First-principles data

When the (100) facet of Al2S3 (C2/m) (d_slab = 14.9 Å) is calculated with r2SCAN, the ionization potential is 6.5 eV.
We ran rMS-RPBEl on the (11-20) surface of CdZn3Se2Te2 (P3m1) (4.2 Å film) and found that its ionization potential is 5.7 eV.
We ran r2SCAN+rVV10+SOC on a sheet of ZrBrCl (remark: doubtful) and found that its ionization potential is 4.2 eV.
We ran r2SCAN on the (010) facet of CdSiN2 (Pna2_1) (d_slab = 10.0 Å) and found that its ionization potential is 5.7 eV.
When a sheet of BiSbSe3 (Pmn2_1) (2 layers thick) is calculated with LDA, the ionization potential is 5.4 eV.
We ran r2SCAN on Zr-site Nb in a sheet of ZrHf2S4Se2 (substituted fraction x = 1/4) and found that its ionization potential is 5.7 eV.
When a sheet of AgSeO3 (P-1) (1-layer slab) is calculated with vdW-DF3-opt2, the ionization potential is 6.8 eV.
We ran HSE06+D3(BJ) on a sheet of WSSe (Pmma) (4 layers thick) and found that its ionization potential is 5.3 eV.